Calculated properties

ZrCoNiSi2 (I-4m2), (100) surface, 3.7 Å film
functional: PBEsol
work function: 4.42 eV

Bi1 Na6 Tl1 (R-3m, no. 166), neutral Bi-site vacancy, 32-atom cell
functional: PBEsol
mean outward shift of the defect site's first shell of neighbours: 0.035 Å
largest shift of a host atom: 0.261 Å